Simulation summary

HSE06 run on Hf2Ni2SiGe3 (Amm2, no. 38) finished: formation energy from the elements = -0.48 eV atom⁻¹
PBEsol run on CdMnS2 (R3m, no. 160) (remark: not the ground state; doubtful: two programs disagree under PBEsol) finished: largest single-site spin moment (m_max) = 4.281 Bohr magnetons
PBEsol run on NaBa2O6Br (Fm-3m, no. 225) (remark: doubtful) finished: static dielectric constant ε_0 = 12.5
HSE06 run on Rb2SrCaAsP (Pm, no. 6), -1.5% uniaxial deformation along [100] finished: CBM effective mass = 0.25 m_0
PET-OMat-S (machine-learned potential) run on Ru2Ni2Cu2AlGa (P4mm, no. 99) finished: formation energy from the elements = -0.13 eV atom⁻¹
rev-vdW-DF2 run on Zr2TiS4Se2 (P3m1, no. 156), +3% uniaxial deformation along [11-20] finished: average volume per atom = 22.5 Å^3/atom
HSE06 run on W2SO5 (P4mm, no. 99), strained +3.6% in shear between [001] and [110] finished: ⟨d_NN⟩ = 1.867 Å, minimum first-shell distance around O = 1.694 Å, maximum distance from O to its first-shell neighbors = 1.895 Å
r2SCAN run on Ti2In3 (Fdd2, no. 43) finished: average volume per atom = 20.1 Å^3/atom
r2SCAN run on KYO2 (P63/mmc, no. 194) finished: formation energy from the elements = -3.07 eV atom⁻¹
Stillinger-Weber (force field) run on Cd2Zn2STe3 (R3m) finished: lowest zone-centre optic mode frequency (negative when imaginary) = 38.72 cm^-1
HSE06 run on Sn3Ge12Si (P3m1, no. 156) (remark: doubtful: it includes the strain energy of another functional's geometry) finished: formation energy from the elements = 0.06 eV atom⁻¹
HSE06 run on Ca6SnSiO2 (P4/mmm, no. 123), ε_biax = -2.4% in the (110) plane finished: calculated energy band gap = 0.17 eV
r2SCAN run on Cr3Rh4 (I4/mmm, no. 139), ε_biax = +1.5% in the (001) plane finished: average volume per atom = 13.0 Å^3/atom
r2SCAN run on YGe3 (Cmcm, no. 63), ε_biax = +2% in the (100) plane finished: cell parameter a = 3.961 Å, unit-cell edge length b = 21.50 Å, cell parameter along the c axis = 3.982 Å, density = 6.009 g/cm3, ⟨d_NN⟩ = 2.630 Å, minimum first-shell distance around Y = 2.995 Å
PBEsol run on Rb2ReCl6 (Fm-3m, no. 225) finished: magnetic moment per atom = 0.33 μ_B/atom
PBEsol run on Rb2BaZn2S4 (C2/m, no. 12) finished: bulk modulus = 23 GPa
r2SCAN run on Sr2YBiO2Te3 (Cm, no. 8), ε_biax = -2.4% in the (001) plane finished: calculated minimum direct band gap = 2.067 eV
r2SCAN run on Pd2PtAuZn (Cmcm, no. 63) finished: electronic DOS in a window of about ±0.2 eV centered on the Fermi energy = 0.554 states/eV per atom
HSE06 run on Pb4MgSe3Te2 (R-3m, no. 166) finished: CBM effective mass = 0.21 m_0
PBEsol run on Pt2F5 (C2/c, no. 15) (remark: doubtful) finished: ⟨d_NN⟩ = 1.984 Å, cell parameter a = 12.68 Å, unit-cell edge length b = 5.431 Å
WC run on LaPt2Pb2 (P4/nmm) finished: calculated energy band gap = 0.00 eV
MACE-MPA-0 (machine-learned potential) run on CsInBiH (P3m1), -2% biaxial strain in the (0001) plane finished: average volume per atom = 33.5 Å^3/atom
HSE06 run on GaAlBAs2P (P1, no. 1), P1 ordering, 50% unlike pairs finished: calculated energy band gap = 1.30 eV
PET-OMAD-S (machine-learned potential) run on Zn3Se2Te (P31m, no. 157) finished: formation energy from the elements = -0.56 eV atom⁻¹
r²SCAN+rVV10 run on ZrSn3S7Te (P3m1), -0.8% uniaxial strain along [1-100] finished: calculated energy band gap = 0.00 eV
PET-MAD-S 1.6+D3(BJ) (machine-learned potential) run on KBaBi (F-43m, no. 216) finished: modulus of rigidity (Hill average) = 10.05 GPa, Hill Young's modulus E_H = 25.68 GPa, second-order elastic constant C11 = 37.08 GPa, second-order elastic constant C12 = 10.44 GPa, second-order elastic constant C44 = 8.31 GPa, Poisson's ratio (Hill) = 0.278
rev-vdW-DF2 run on PN2F5 (Immm) finished: calculated minimum direct band gap = 6.138 eV
r2SCAN run on Ir8Ni (I4/mmm, no. 139), +1.5% uniaxial deformation along [100] finished: average volume per atom = 14.0 Å^3/atom
HSE06 run on ScIn2AlGaN5 (Cm) finished: calculated energy band gap = 2.45 eV
LDA run on NaCaInF6 (P3, no. 143) (remark: doubtful: it includes the strain energy of another functional's geometry) finished: formation energy from the elements = -3.25 eV atom⁻¹
MN12-L run on Ta2Nb2CN3 (Cm), -3% uniaxial strain along [100], other dimensions held finished: electronic DOS in a window of about ±0.2 eV centered on the Fermi energy = 0.286 states/eV per atom
rev-vdW-DF2 run on SeS2 (selenium disulfide) (Pa-3, no. 205) finished: electronic DOS in a window of about ±0.4 eV centered on the Fermi energy = 0.422 states/eV per atom, E − E(R-3m) = 218.4 meV/atom